[HSE06] LuSBr (space group Pmmn, #59): atomic volume = 32.5 Å³ per atom